Calculated properties

Task: estimate the HSE06 hybrid DFT result for a Sb_2O≡Ga• centre near the interface of Al$_2$O$_3$ on Ga-terminated GaSb(001) (0.0 Å inside GaSb from interface 1, the cation-terminated top GaSb (001) surface capped by Al$_2$O$_3$) (remark: one site in one model; this method failed its lab check on Si and SiC).
Answer: (+1/-1) charge transition level below the CBM of GaSb 0.19 eV, thermodynamic transition level ε(+1/-1) relative to the valence band maximum of amorphous Al$_2$O$_3$ 3.44 eV and CTL (+1/-1) depth below the a-Al$_2$O$_3$ CBM 1.99 eV